Simulation summary

ordered W0.5Mo0.5Te2 (space group #6), under biaxial strain of +2% in the (001) plane by PBE+D3(BJ) -> lattice constant a 6.423 Å, lattice constant b 3.545 Å, lattice constant c 13.07 Å, density 8.836 g/cm³, mean distance to the nearest neighbour 2.736 Å, shortest distance from Te to its first shell of neighbours 2.692 Å